First-principles data

Task: estimate the PBE0-D3(BJ)//ωB97X-D3(BJ) result for gaseous Ga(CF3)3 (name: tris(trifluoromethyl)gallium).
Answer: vertical ionization potential 11.39 eV

Q: What does CCSD(T)//ωB97X-D3(BJ) give for gaseous MnBr (name: manganese monobromide) (remark: not checked against measurements)?
A: The vertical ionization potential is 7.92 eV, the adiabatic ionization potential is 7.80 eV, the EA (vertical) is 1.41 eV, the adiabatic EA is 1.49 eV and the vertical detachment energy of the anion is 1.62 eV.